## amorphous Al2O3 with 7.2 OH per nm², reaction [C5H9O2]* + MoO2Cl2 → Cl* + [C5H9O2]MoO2Cl at a full inhibitor layer of pivalic acid (bound by tBuCOOH + OH* → C5H9O2* + H2O; 3.6 per nm²), less one molecule per cell,, 1.11 nm² cell, gas at 10 Pa
transition-state theory on rev-vdW-DF2//r2SCAN+rVV10 results
remark: not checked against measurements; from a constrained structure, not a true saddle; one patch of a glass that a learned potential made; the products lie above the transition state; the slab has a lower form; with estimated vibrations
log10 of the rate constant of the reaction from the adsorbed state in s⁻¹ (400 °C): -2.1

## a-HfO2 with a surface OH coverage of 6.7 per nm², reaction HfCl4 → HfCl3* + Cl* at a full inhibitor layer of bis(dimethylamino)dimethylsilane (bound by SiMe2(NMe2)2 + H* → SiC4H12N* + C2H7N; 1.7 per nm²), less one molecule per cell,, 1.19 nm² cell, gas at 10 Pa
transition-state theory on HSE06-D3(BJ)//r2SCAN+rVV10 results
remark: not checked against measurements; one patch of a glass that a learned potential made; with estimated vibrations
log10 of the rate constant of the reaction from the adsorbed state in s⁻¹ (250 °C): 7.9

## clean (0001) surface of cobalt, reaction [C4H9S]* + Ru(EtCp)2 → EtCp* + [C4H9S]Ru(EtCp) (Ru(EtCp)2 = bis(ethylcyclopentadienyl)ruthenium) at a full inhibitor layer of butanethiol (bound by BuSH → C4H9S* + ½ H2; 6.1 per nm²), 1.47 nm² cell, gas at 10 Pa
transition-state theory on optB88-vdW//r2SCAN+rVV10 results
remark: not checked against measurements; a structure isn't fully relaxed; a surface atom is drawn up, over an unknown barrier; an inhibitor lifts off the surface, over an unknown barrier; from a constrained structure, not a true saddle; with estimated vibrations
log10 of the rate constant of the reaction from the adsorbed state in s⁻¹ (250 °C): -52.0

## dried amorphous SiO2, with strained, exposed Si and 1.4 free OH per nm², reaction SiH3Me → SiCH5* + H* (SiH3Me = methylsilane), 1.45 nm² cell, gas at 10 Pa
transition-state theory on HSE06-D3(BJ)//r2SCAN+rVV10 results
remark: r2SCAN+rVV10 missed its lab check on sticking probabilities; one patch of a glass that a learned potential made; the slab has a lower form; with estimated vibrations
log10 of the rate constant of the reaction from the adsorbed state in s⁻¹ (250 °C): 7.2

## bare Cu(111), reaction Si(nPr)(OMe)3 → Si(nPr)(OMe)2* + OMe* (Si(nPr)(OMe)3 = trimethoxy(propyl)silane), 1.48 nm² cell, gas at 10 Pa
transition-state theory on optB88-vdW//r2SCAN+rVV10 results
remark: r2SCAN+rVV10 missed its lab check on sticking probabilities
log10 of the rate constant of the reaction from the adsorbed state in s⁻¹ (250 °C): 0.2

## Si(110), with one H on each top Si atom, reaction Si-H* + PCl3 → Si-PCl2* + HCl, 1.25 nm² cell, gas at 10 Pa
transition-state theory on rev-vdW-DF2//r2SCAN+rVV10 results
remark: this method missed its lab check on sticking probabilities; with estimated vibrations
log10 of the rate constant of the reaction from the adsorbed state in s⁻¹ (250 °C): -4.2

## a-WO3 with 4.1 OH/nm² (W native oxide model), reaction O-H* + HfCpCl3 → O-HfCl3* + CpH (HfCpCl3 = trichloro(cyclopentadienyl)hafnium), 1.46 nm² cell, gas at 10 Pa
transition-state theory on rev-vdW-DF2//r2SCAN+rVV10 results
remark: this method missed its lab check on sticking probabilities; one patch of a glass that a learned potential made; with estimated vibrations
log10 of the rate constant of the reaction from the adsorbed state in s⁻¹ (250 °C): 5.0

## amorphous Si3N4 surface with 4.3 NH2 nm⁻² and 4.3 NH nm⁻², reaction N-H* + Ru(tmm)(CO)3 → N-Ru(CO)3(tmm·H)* (Ru(tmm)(CO)3 = tricarbonyl(trimethylenemethane)ruthenium) at a full inhibitor layer of acetic acid (bound by AcOH + NH2* → C2H3O2* + NH3; 4.3 per nm²), 1.16 nm² cell, gas at 10 Pa
transition-state theory on ωB97M-V//r2SCAN+rVV10 results
remark: not checked against measurements; its edge-sharing tetrahedra may be unusually reactive; one patch of a glass that a learned potential made; other bonds change too; the slab has a lower form; with estimated vibrations
log10 of the rate constant of the reaction from the adsorbed state in s⁻¹ (250 °C): -14.2

## clean (110) surface of tungsten, reaction [C5H7O2]* + HfCl4 → Cl* + [C5H7O2]HfCl3* at a full inhibitor layer of acetylacetone (enol) (bound by Hacac → C5H7O2* + ½ H2; 2.7 per nm²), 1.48 nm² cell, gas at 10 Pa
transition-state theory on rev-vdW-DF2//r2SCAN+rVV10 results
remark: not checked against measurements; a higher saddle may lie on the way; an unconfirmed saddle; with estimated vibrations
log10 of the rate constant of the reaction from the adsorbed state in s⁻¹ (250 °C): 1.8

## bare TiN(100) surface, reaction APTES → C9H22NO3Si* + H* (by C-H scission, with the H going to the surface's N; APTES = (3-aminopropyl)triethoxysilane), 1.16 nm² cell, gas at 10 Pa
transition-state theory on optB88-vdW//r2SCAN+rVV10 results
remark: r2SCAN+rVV10 missed its lab check on sticking probabilities; crowded by its periodic images; with estimated vibrations
log10 of the rate constant of the reaction from the adsorbed state in s⁻¹ (250 °C): 1.9

## clean (0001) surface of ruthenium, reaction Hf(NEtMe)4 → Hf(NEtMe)3* + NEtMe* (Hf(NEtMe)4 = tetrakis(ethylmethylamido)hafnium) at a full inhibitor layer of butanethiol (bound by BuSH → C4H9S* + ½ H2; 5.7 per nm²), 1.57 nm² cell, gas at 10 Pa
transition-state theory on optB88-vdW//r2SCAN+rVV10 results
remark: not checked against measurements; a surface atom is drawn up, over an unknown barrier; from a constrained structure, not a true saddle; the top may be a constrained point on the way into the layer; with estimated vibrations
log10 of the rate constant of the reaction from the adsorbed state in s⁻¹ (250 °C): -60.3

## Cu2O(100) with 5.6×10¹⁴ cm⁻² bridging OH (copper native oxide model), reaction Ru(EtCp)(NC4H4) → Ru(NC4H4)* + EtCp* (Ru(EtCp)(NC4H4) = (ethylcyclopentadienyl)(pyrrolyl)ruthenium), 1.43 nm² cell, gas at 10 Pa
transition-state theory on rev-vdW-DF2//r2SCAN+rVV10 results
remark: this method missed its lab check on sticking probabilities; with estimated vibrations
log10 of the rate constant of the reaction from the adsorbed state in s⁻¹ (250 °C): -20.8

## a-TiO2 with a surface OH coverage of 4.1 per nm², reaction HfI4 → HfI3* + I*, 1.46 nm² cell, gas at 10 Pa
transition-state theory on optB88-vdW//r2SCAN+rVV10 results
remark: r2SCAN+rVV10 missed its lab check on sticking probabilities; one patch of a glass that a learned potential made; with estimated vibrations
log10 of the rate constant of the reaction from the adsorbed state in s⁻¹ (250 °C): 5.2

## bare Mo(110), reaction Mo(CO)6 → Mo(CO)5* + CO* at a full inhibitor layer of methanethiol (bound by MeSH → CH3S* + ½ H2; 7.8 per nm²), less one molecule per cell,, 1.54 nm² cell, gas at 10 Pa
transition-state theory on optB88-vdW//r2SCAN+rVV10 results
remark: not checked against measurements; from a constrained structure, not a true saddle; other bonds change too; the inhibitors move aside, over an unknown barrier; with estimated vibrations
log10 of the rate constant of the reaction from the adsorbed state in s⁻¹ (250 °C): -10.1

## a-Ta2O5 with a surface OH coverage of 4.7 per nm², reaction O-H* + Ru(EtCp)2 → O-Ru(EtCp)* + EtCpH (Ru(EtCp)2 = bis(ethylcyclopentadienyl)ruthenium) at a full inhibitor layer of (dimethylamino)trimethylsilane (bound by SiMe3(NMe2) + H* → SiC3H9* + C2H7N; 3.9 per nm²), 1.27 nm² cell, gas at 10 Pa
transition-state theory on rev-vdW-DF2//r2SCAN+rVV10 results
remark: not checked against measurements; crowded by its periodic images; from a constrained structure, not a true saddle; one patch of a glass that a learned potential made; the slab has a lower form; with estimated vibrations
log10 of the rate constant of the reaction from the adsorbed state in s⁻¹ (250 °C): -54.0